{"compound": "polar orthorhombic (Pca21) ZrO2 with Y on 6.25% of the cation sites and Cl on 3.12% of the anion sites", "system": "stress-free, one quasi-random Zr30Y2O62Cl2 cell", "method": "r2SCAN+rVV10", "mean Born effective charge of Y [e]": 3.99, "mean Born effective charge of Zr [e]": 5.35, "mean Born effective charge of O [e]": -2.68, "mean Born effective charge of Cl [e]": -1.19}
{"compound": "vacancy-compensated Y-doped Pca2₁ HfO₂ (Y on 12.5% of cation sites, vacancies on 3.12% of O sites) with the dopants filling adjacent cation planes normal to b in turn", "system": "Hf₂₈Y₄O₆₂ supercell, zero stress", "method": "r2SCAN+rVV10", "mean Born effective charge of Y [e]": 3.96, "mean Born effective charge of Hf [e]": 5.12, "mean Born effective charge of O [e]": -2.57}